substitutionally W-doped Zn2SnO4 (P4122) (12.5% of Sn sites, 1.5×10²¹ cm⁻³) (periodic array of neutral dopants, at the undoped r2SCAN lattice, no spin-orbit coupling) was studied in HSE06 on r²SCAN geometries (remark: not checked against measurements), where its calculated mean energy of the majority-spin W d level in the gap (above the valence band edge) equals 2.98 eV, its calculated bottom of the majority-spin W d level in the gap (above the valence band edge) equals 2.86 eV, its calculated top of the majority-spin W d level in the gap (above the valence band edge) equals 3.10 eV, its filling of the majority-spin W d level in the gap equals 100 % and its share on W of the majority-spin W d level in the gap equals 74 %.